Calculated properties

When Fe3As2O8 [P-1] (-2% biaxial strain in the (001) plane) is calculated with r²SCAN+rVV10, the net spin moment is 0.92 Bohr magnetons per atom. We ran SevenNet-0 (machine-learned potential) on Al2 Au3 Sr1 [P6/mmm] and found that its softest optical mode frequency at q = 0 (negative if unstable) is 22.57 1/cm. We ran GW (G₀W₀@r²SCAN) on rock-salt potassium bromide (uniaxial strain ε = -3% along [111]) and found that its calculated minimum direct energy gap is 7.308 eV. Experiment gives unstrained KBr (Fm-3m) a band gap of 7.6 eV. When Co1 Ru1 Sc4 [P4/mmm] is calculated with SevenNet-0 (machine-learned potential), the volume is 19.7 Å3/atom. When Be1 Cu1 Se2 [I-42d] is calculated with PET-OMat-S (machine-learned potential), the volume is 19.0 Å3/atom. We ran TM on C2 N3 Ti4 V1 [R3m] and found that its D(E) averaged from about 0.2 eV below to about 0.2 eV above EF is 0.344 states/eV per atom. We ran r2SCAN meta-GGA on Ge1 Mn1 Sc1 [P-62m] and found that its D(E) averaged from about 0.2 eV below to about 0.2 eV above EF is 0.578 states/eV per atom, its spin polarisation in the vicinity of the Fermi level is -25.44 %, its modulus of rigidity (Hill average) is 64.26 GPa, its polycrystalline Young's modulus (Hill) is 155.0 GPa, its c11 is 160.1 GPa and its c12 is 40.55 GPa. When Ir1 Te3 Y4 [Cmmm] is calculated with DFT-LDA, the volume is 26.8 Å3/atom. We ran optB88-vdW on Ir1 Si1 Zr1 [Pnma] and found that its D(E) averaged from about 0.4 eV below to about 0.4 eV above EF is 0.532 states/eV per atom. When Cd1 Mg1 S1 Se2 Zn1 [P1] (ordering with P1 symmetry, 50% of pairs unlike) is calculated with r2SCAN meta-GGA, the formation energy per atom is -1.04 eV per atom. When H8 Sn1 Sr2 [C2/m] (ε_biax = +1% in the (001) plane) is calculated with DFT (PBEsol), the strain energy Es is 0.267 meV atom⁻¹ and the mean in-plane stress σ∥ (positive = tensile) is 0.584 GPa. When C8H10 [P21/c] (under 3 GPa) is calculated with HSE06+D3 (remark: doubtful), the hole conductivity effective mass (directional harmonic mean) is 3.289 m_e. We ran DD-RSH-CAM on Mg2GaAl3O8 [R3m] (+2.4% biaxial strain in the (10-10) plane, other dimensions held) and found that its calculated VBM–CBM gap is 6.85 eV. When PbCd4Te5 [R3m] is calculated with DFT (PBEsol), the hole conductivity effective mass (directional harmonic mean) is 0.557 m_e. When Cs1 Te5 Ti1 U1 [Pmma] (ε_biax = +2.4% in the (001) plane) is calculated with AM05, the net spin moment is 0.24 Bohr magnetons per atom. When Al1 B1 Ga4 N6 [R3] is calculated with PET-OMat-S+D3(BJ) (machine-learned potential), the formation energy per atom is -0.76 eV per atom. When AgFe2GaTe4 [Aem2] is calculated with HSE06 hybrid DFT (remark: not the ground state; doubtful: it includes the strain energy of another functional's geometry), the total energy with respect to the I-42m-ordered phase is 10.62 meV atom⁻¹. We ran r2SCAN meta-GGA on ordered Mg1.5Zn0.5SnO3 [P4mm] (under 6 GPa) and found that its calculated minimum direct energy gap is 1.878 eV. When Ba1 Fe1 La2 S5 [I4/mcm] (ferromagnetic) is calculated with r2SCAN meta-GGA, the lattice parameter a is 8.012 angstrom, the cell length c is 13.52 angstrom, the ρ_calc is 4.833 g/cm3 and the average nearest-neighbor distance is 2.599 angstrom. When Cr1 Cs1 Te2 [R3m] (ε_biax = -1% in the (0001) plane) is calculated with DFT (PBEsol), the lattice parameter a is 4.085 angstrom, the cell length c is 25.46 angstrom, the ρ_calc is 5.960 g/cm3, the average nearest-neighbor distance is 2.974 angstrom, the min. Te–1NN distance is 2.737 angstrom and the d_max from Te to its first coordination shell is 2.745 angstrom. When La4NiPdN4 [Cmmm] is calculated with r2SCAN meta-GGA, the lattice parameter a is 5.293 angstrom, the lattice constant b is 12.49 angstrom, the cell length c is 5.287 angstrom, the ρ_calc is 7.381 g/cm3 and the average nearest-neighbor distance is 2.155 angstrom. We ran HSE06 hybrid DFT on Bi1 Co1 Rh2 [I4/mmm] (uud spin arrangement) and found that its D(E) averaged from about 0.4 eV below to about 0.4 eV above EF is 0.286 states/eV per atom, its spin polarisation in the vicinity of the Fermi level is -3.59 % and its largest atomic spin magnetic moment is 2.372 μB. We ran DFT (PBEsol) on Hf4 Mo1 Si3 [I4/mcm] (ε_biax = -0.8% in the (110) plane) and found that its volume is 16.8 Å3/atom. When ordered CaGa3Si0.5Ge0.5 [Amm2] is calculated with r2SCAN meta-GGA, the D(E) averaged from about 0.2 eV below to about 0.2 eV above EF is 0.217 states/eV per atom. When Au1 Ta2 [Fmmm] is calculated with vdW-DF-cx, the D(E) averaged from about 0.2 eV below to about 0.2 eV above EF is 0.637 states/eV per atom and the average vF is 5.074 10⁵ m/s. We ran r2SCAN meta-GGA on Cs2LiYI6 [Fm-3m] (+2% uniaxial strain along [110], other dimensions held) and found that its calculated VBM–CBM gap is 3.45 eV. We ran DFT (PBEsol) on O11 Sr1 Ta2 V2 [Cm] and found that its hole conductivity effective mass (directional harmonic mean) is 2.738 m_e. When CrPt12Sn3 [P4/mmm] is calculated with DFT (PBEsol), the ρ_calc is 18.21 g/cm3, the average nearest-neighbor distance is 2.776 angstrom, the lattice parameter a is 3.968 angstrom, the cell length c is 15.92 angstrom and the mean Pt-site bond distance (CN = 12) is 2.809 angstrom. We ran r2SCAN meta-GGA on Hf2MnOs3 [R-3m] and found that its ρ_calc is 16.81 g/cm3, its average nearest-neighbor distance is 2.680 angstrom, its lattice parameter a is 5.243 angstrom, its cell length c is 12.23 angstrom and its mean Os-site bond distance (CN = 6) is 2.594 angstrom. We ran MACE-MPA-0+D3(BJ) (machine-learned potential) on Al1 Ga1 O7 Zn4 [P63/mmc] and found that its formation energy per atom is -1.92 eV per atom. When Al2 Ti1 [Pmmn] (ε_biax = -0.75% in the (001) plane) is calculated with r2SCAN meta-GGA, the lattice parameter a is 3.061 angstrom, the lattice constant b is 3.739 angstrom, the cell length c is 8.491 angstrom, the ρ_calc is 3.480 g/cm3, the average nearest-neighbor distance is 2.793 angstrom and the min. Ti–1NN distance is 2.797 angstrom. When unstrained Al2 Ti1 (I41/amd) is measured, the density is 3.512 g/cm³ (X-ray density). We ran EAM (force field) on Cu1 Fe1 Pd1 Pt1 [F-43m] and found that its modulus of rigidity (Hill average) is 33.40 GPa, its polycrystalline Young's modulus (Hill) is 94.26 GPa, its c11 is 183.9 GPa, its c12 is 173.6 GPa, its c44 is 88.08 GPa and its Hill-averaged Poisson ratio is 0.411.